r²SCAN+U predicts that LuNiF6 in C2/m, monoclinic has a magnitude of e²qQ/h at the Ni site of 64.2 MHz and a highest NQR transition frequency for Ni of 32.1 MHz.
r²SCAN+rVV10 predicts that TlBiMgBr6 in P-31c, trigonal has a magnitude of e²qQ/h at the Br site of 133 MHz and a highest NQR transition frequency for Br of 75.4 MHz.
r2SCAN gives NaCa3RuO6 in R-3c, rhombohedral a magnitude of e²qQ/h at the Ca site of 2.33 MHz, a highest NQR transition frequency for Ca of 0.490 MHz, a principal component of the electric field gradient at the ruthenium site of 0.84 ×10²¹ V/m², a quadrupole asymmetry parameter for ruthenium of 0.00, a magnitude of e²qQ/h at the Ru site of 9.29 MHz and a highest NQR transition frequency for Ru of 2.79 MHz.
r²SCAN+U predicts that CaVF6 in C2/m, monoclinic has a magnitude of e²qQ/h at the V site of 14.4 MHz and a highest NQR transition frequency for V of 3.08 MHz.
r²SCAN+rVV10 predicts that Ba4GaBi4 in P42/nmc has a magnitude of e²qQ/h at the Ga site of 2.52 MHz, a highest NQR transition frequency for Ga of 1.26 MHz, a principal component of the electric field gradient at the bismuth site of 55.7 ×10²¹ V/m², a quadrupole asymmetry parameter for bismuth of 0.17, a magnitude of e²qQ/h at the Bi site of 569 MHz and a highest NQR transition frequency for Bi of 94.5 MHz.
r²SCAN+U gives BaGaUO5 in C2/c, monoclinic a magnitude of e²qQ/h at the Ga site of 8.21 MHz and a highest NQR transition frequency for Ga of 4.38 MHz.
r2SCAN gives BaAuIn2Ga in I4mm, tetragonal a magnitude of e²qQ/h at the In site of 151 MHz, a highest NQR transition frequency for In of 25.2 MHz, a principal component of the electric field gradient at the gallium site of -1.84 ×10²¹ V/m², a quadrupole asymmetry parameter for gallium of 0.00, a magnitude of e²qQ/h at the Ga site of 7.62 MHz and a highest NQR transition frequency for Ga of 3.81 MHz.
r²SCAN+rVV10 gives RbKAgSb in P21/m a magnitude of e²qQ/h at the K site of 1.15 MHz, a highest NQR transition frequency for K of 0.621 MHz, a principal component of the electric field gradient at the silver site of -18.9 ×10²¹ V/m², a quadrupole asymmetry parameter for silver of 0.14, a principal component of the electric field gradient at the antimony site of -9.26 ×10²¹ V/m² and a quadrupole asymmetry parameter for antimony of 0.73.